Simulation summary

Formula & Space group & Method & Result \\
\hline
MgLa$_2$O$_4$ & #139 & GGA-PBEsol & average electron effective mass 0.55 m₀ \\
HfTiMoN$_3$ & #107 & MACE-MPA-0 (machine-learned potential) & c$_{44}$ 77.46 GPa; Poisson's ratio (Voigt–Reuss–Hill average) 0.323; longitudinal wave velocity of the polycrystalline aggregate 6.677 km s⁻¹; shear sound speed (polycrystalline) 3.415 km s⁻¹; θ$_D$ from elastic constants 516.6 K \\